DFT results

Within PBE+D3(BJ), a sheet of gamma-InSe (R3m) (1 layer) is found to have an ionization energy of 6.00 eV. Ti substituting for Sb (site 1 of 2) in hexagonal GeSb4Te7 (P-3m1) (25% Ti) was studied in rev-vdW-DF2, where its net spin moment of the cell equals 1 μB and its largest spin moment on one atom equals 0.847 μB. Within LDA, Y substituting for La in LaAuSb2 (P4/nmm) (12.5% Y) is found to have a density of states within about 0.4 eV of the Fermi level of 0.306 states/eV per atom. Within MACE-MPA-0 (machine-learned potential), the point defect Zr_Sn (q = 0) (site 2 of 3) in triclinic Hf2ZrSn3N8 (P1) (relative to the pure elements, supercell of 28 atoms) is found to have a formation energy of -3.74 eV.